ZnCdMgSe3 [P63mc], under 6 GPa pressure by vdW-DF-cx -> calculated band gap 1.21 eV